First-principles data

- defect-free O site near the all-amorphous interface of Al₂O₃ on In₃GaZn₂O₈, 1.1 Å into the amorphous In3GaZn2O8 from interface 1, total charge +1, reaction: O-H → H on another O, sought towards the channel's middle: HSE06 + transition-state theory with a kT/h prefactor (remark: one path at one site in one model; may include a change elsewhere in the stack; not checked against measurements) log10 of the forward rate constant (s⁻¹) from the ZPE-corrected barrier at 125 °C -9.1, log10 of the forward rate constant (s⁻¹) from the ZPE-corrected barrier at 400 °C 0.1, log10 k_−1 (k_−1 in s⁻¹, reverse step, ZPE-corrected) at 125 °C 8.0, log10 k_−1 (k_−1 in s⁻¹, reverse step, ZPE-corrected) at 400 °C 10.2
- silicon (100)-(2×1) surface, dimer dangling bonds each saturated by one H, reaction Si-H* + BCl3 → Si-BCl2* + HCl (ligand exchange on a hydrogen-ended surface), A = 1.18 nm² per surface cell: r2SCAN+rVV10 B-Si bond length of the newly formed bond in the product 2.00 Å
- Ir(Me-amd)(CO)₂/SiH₂Cl₂ thermal ALD of IrSi on Si-terminated IrSi(011) (b < a < c setting), doses: 10 Pa for 2 s then 100 Pa for 10 s, with 5 s purges, Me-amd: N,N'-dimethylacetamidinate: a mean-field microkinetic model on rev-vdW-DF2 (worse than guessing on published processes) (remark: this model missed its lab check; growth from the precursor alone may be false; the precursor already loosens a ligand as it lands; the model has no sink for the precursor's carbon, so any that stays limits growth; unlimited, CVD-like growth from an endless supply of gas, off the film's composition, with solid C favoured) net growth per cycle (GPC) of Ir at 300 °C 120 atoms/nm², net growth per cycle (GPC) of Si at 300 °C 4.2 atoms/nm², net growth per cycle (GPC) of Ir at 400 °C 3200 atoms/nm², net growth per cycle (GPC) of Si at 400 °C 20 atoms/nm²
- hexagonal niobium nitride [P-6m2], vacancy-mediated silicon diffusion, replacing niobium, with a niobium-site vacancy as its partner: r2SCAN q_Bader(Si) at the transition state 1.27 e, μ(Si) at the transition state 0.0 μB, saddle-point relaxation volume -1.9 Å3, shortest Si-N interatomic distance at the saddle point 1.94 Å
- gaseous SiF2(OtBu)⁻, singlet, anion of: (tert-butoxo)difluorosilicon: ωB97X-D3(BJ) centre-to-ligand Si–F distance 1.689 Å, distance between Si and O 1.715 Å, angle between two Si–F bonds 95 deg, smallest ∠(F–Si–O) 99 deg, maximum F–Si–O valence angle 100 deg
- otherwise H-covered Si(001)-2×1, reaction SiH2Cl2(g) → SiH2Cl* + Cl* (dissociative adsorption; SiH2Cl goes to the C atom and Cl to the Si atom) at the two atoms of one dimer (bare Si and bare C), 2.36 nm² cell: r2SCAN+rVV10 d(Si–C) at the TS (bond formed) 2.87 Å, d(Cl–Si) at the TS (bond formed) 2.56 Å, TS bond length of the Si–Cl bond that is cleaved 2.13 Å, lower limit of the transition-state imaginary frequency 72 1/cm
- the gas-phase dissociative electron attachment e⁻ + SiHFI2 → SiHFI⁻ + I: ωB97M-V//ωB97X-D3(BJ) (remark: not checked against measurements) thermochemical onset at 0 K 0.66 eV
- gas-phase reaction BMe2(CF3) → BMe(CF3) + Me: r2SCAN-D4//PBE0-D3(BJ) (remark: not checked against measurements) bond dissociation enthalpy at 298 K 421.0 kJ/mol
- substitutional F at the O site in a-InGaZnO with In:Ga:Zn = 1:2:1, mean over sites, Fermi level at the conduction band minimum, against ½F₂ and ½O₂: HSE06 (remark: a learned potential made the glass; not checked against measurements; some of its traps are shallow in r2SCAN, and may ionise in a larger cell) E_form, charge state -1 0.30 eV
- gaseous ScBr3, name: scandium tribromide: PBE0-D3(BJ)//ωB97X-D3(BJ) (remark: not checked against measurements) VIE 10.26 eV, adiabatic ionisation energy 9.95 eV, electron affinity (vertical) 1.81 eV, AEA 2.04 eV, VDE (anion) 2.29 eV
- amorphous In-Ga-Zn oxide (In:Ga:Zn = 1:3:6), Zn atom (with a share of the trapped electrons; neighbours O at 2.02, 2.03 and 2.22 Å; nearest metal Zn at 2.36 Å; 3.41 Å from the defect) at interstitial H (charge -1; as a hydroxyl; nearest metals Zn at 2.5 Å, Zn at 2.5 Å, Zn at 2.6 Å, Zn at 2.8 Å and Zn at 3.0 Å): r2SCAN ΔSCF (remark: not checked against measurements; a learned potential made the glass; it may ionize in a larger cell; metals trap two of the electrons, and in HSE06 such forms are almost never as stable as charge +1; without the cell's charged background, about 0.2 eV higher per unit of positive charge) Zn 2p core-level shift (CLS) from the mean Zn binding energy in the pristine film -0.68 eV
- cubic aluminum [Fm-3m], under hydrostatic tension: r2SCAN hydrostatic tensile stress at a mean linear strain of 0.8% 2.10 GPa, hydrostatic tensile stress at a mean linear strain of 2% 4.82 GPa, hydrostatic tensile stress at a mean linear strain of 4% 8.33 GPa, hydrostatic tensile stress at a mean linear strain of 6% 10.8 GPa, hydrostatic tensile stress at a mean linear strain of 8% 12.4 GPa, hydrostatic tensile stress at a mean linear strain of 10% 13.2 GPa
- hydrogen transfer from adsorbed Ta(CH₃O)₂(NH) to the N-terminated ε-TaN(10-11) surface to form adsorbed Ta(CH₃O)₂N: harmonic transition-state theory on rev-vdW-DF2 (remark: this method missed its lab check on barriers) log10 k_fwd (s⁻¹) at 200 °C 3.9, log10 k_fwd (s⁻¹) at 300 °C 5.5, log10 k_fwd (s⁻¹) at 400 °C 6.6, log10 kb (s⁻¹ per site, unit coverages) at 300 °C -1.3
- clean Si(001)-2×1 with a single Ge atom immediately beneath the site, reaction SiH2Cl2(g) → SiHCl2* + H* (dissociative adsorption) at the two atoms of one dimer (bare Si and bare Si), A = 2.36 nm² per surface cell: transition-state theory on RPBE//r2SCAN+rVV10 (remark: r2SCAN+rVV10 missed its lab check on barriers) log10(rate/s⁻¹) per free site from the gas at 1 Torr, 400 °C -1.9, log10(rate/s⁻¹) per free site from the gas at 1 Torr, 600 °C -1.2, log10(rate/s⁻¹) per free site from the gas at 1 Torr, 800 °C -0.6, log10(rate/s⁻¹) per free site from the gas at 1 Torr, 1000 °C -0.2
- aqueous-phase Si–F bond scission by water, assisted by H₃PO₄, in a Si(OSiH₃)₃–F cluster representing fluorinated SiO₂, explicit solvation by 3 further H2O, 1 mol dm⁻³ etchant, by an associative mechanism: ωB97M-V/C-PCM//B3LYP-D4 (remark: this method missed its lab check; in ωB97M-V/SMD it lies below a neighboring minimum, so is no barrier from that side) relative Gibbs energy of TS2 (hydrogen transfer, 25 °C, separated reactants as zero) 56.7 kJ/mol
- normal-density amorphous SiO₂ generated by bond switching, reaction Si-O + NH3 → Si-NH2 + H-O of one molecule with one Si-O bond, attack at the Si of one SiO4 unit, 1.62 Å bond taken as typical, leaving O shared by 2 Si with a bridging angle of 157°: PBE0-D3(BJ) on r2SCAN+rVV10 geometries (remark: the same calculation in r2SCAN+rVV10 missed its lab check on reaction energies; the glass is a bond-switching model) reaction energy ΔE referenced to the isolated molecule and the bare glass, negative if favorable 1.31 eV